Crystal & Symmetry & Theory & Volume [Å^3/atom] \\
\hline
Hf$_2$ZrTi$_2$S$_{10}$ & C2/m, no. 12 & rev-vdW-DF2 & 21 \\
AlSiTe & R$\bar{3}$m, no. 166 & r²SCAN+rVV10 & 27 \\
calcium monoselenide & P6$_3$/mmc, no. 194 & PBEsol & 26 \\
BaCaAsP & P3m1 & HSE06 & 30 \\
Sc$_6$PtSeS & P$\bar{6}$, no. 174 & HSEsol & 19 \\
MgZn$_4$SeS$_4$ & Cm, no. 8 & PBEsol & 20 \\
Rh$_2$AgSi & P4/mmm, no. 123 & PBEsol & 14 \\
LaSeCl & Pnma, no. 62 & HSE06 & 25 \\
Mg$_8$Ag$_6$AlGa & I4/mmm, no. 139 & r²SCAN+rVV10 & 18 \\
HfZr$_3$Ir$_4$Ni$_4$ & Cm, no. 8 & HSE06 & 16 \\
InGaSe$_3$ & C2/m, no. 12 & PET-OMat-S+D3(BJ) (machine-learned potential) & 26 \\
InSe$_2$ & C2/m, no. 12 & MACE-MPA-0+D3(BJ) (machine-learned potential) & 26 \\
Au2Cu13 & P-1 & EAM (force field) & 12 \\
ZrSnO$_4$ & I$\bar{4}$m2, no. 119 & HSE06 & 14 \\
RbBeCl$_3$ & Cmc2$_1$, no. 36 & HSE06 & 29 \\
HfTaNbWSi$_2$ & Cm, no. 8 & PBEsol & 16 \\